r²SCAN + Landauer transport predicts that Cl solute at the Σ9 (221)[1-10] STGB in bcc W (on W sites, solute coverage 1.11 atoms/nm²) (remark: this method missed its lab check on pure metals' clean boundaries; may not be converged) has an excess specific resistance relative to the clean boundary of 0.15 fΩ m², a resistance–area product (RA) of 2.00 fΩ m², a mean electron reflectance of 62.4 % and a Landauer conductance per unit cross-sectional area of 0.3129 ×10¹⁵ S/m².

r²SCAN + Landauer transport predicts that Al at the Σ9 (114)[1-10] symmetric tilt grain boundary in fcc Ir (substituting for Ir, 3.19 solute atoms per nm²) (remark: this method missed its lab check on pure metals' clean boundaries; a lower structure may exist; may not be converged) has an excess specific resistance relative to the clean boundary of 0.107 fΩ m², a resistance–area product (RA) of 0.657 fΩ m², a mean electron reflectance of 57.4 % and a Landauer conductance per unit cross-sectional area of 0.8741 ×10¹⁵ S/m².